Simulation summary

r²SCAN+rVV10 run on rock salt LaTe(100) surface (space group Fm-3m) finished: specific surface energy = 0.57 J m-2